Compound & Space group & Case & Functional & Calculated band gap [eV] \\
\hline
La4Y3AlO12 & P-1 & +1.2% biaxial strain in the (100) plane & HSE06 & 5.8 \\
TlIH₆ & R3̄m & - & PBEsol & 0.0 \\